Computed values

monoclinic Ga<sub>4</sub>CdAs<sub>4</sub>Se [Cm, No. 8] by PBEsol (remark: doubtful: it relaxed to a cell whose proportions differ from the given one's by over 8%) => E<sub>f</sub> -0.3 eV/atom
triclinic Cr<sub>10</sub>WMo [P-1, No. 2] by HISS => volume 12 Å^3/atom
monoclinic HgMnBr<sub>2</sub> [C2/m, No. 12] by PBEsol => calculated density 6.063 g/cm^3, ⟨d<sub>NN</sub>⟩ 2.914 Å, lattice parameter a 18.94 Å, b-axis length 3.740 Å, unit-cell edge length c 6.464 Å, conventional-cell β 96.55 °
monoclinic Ni<sub>10</sub>Mn [C2/m, No. 12], +3.6% strain applied along the [010] axis by PBEsol => volume 11 Å^3/atom